Computed values

GaAs (110), slab thickness = 12.2 Å by PBEsol+D3(BJ)+SOC => computed lowest direct bandgap 0.839 eV; vs observed: bulk GaAs (sphalerite, F-43m): band gap = 1.42 eV (298 K)
SnPb3O4, isolated sheet by HSE06 => computed E_g 3.18 eV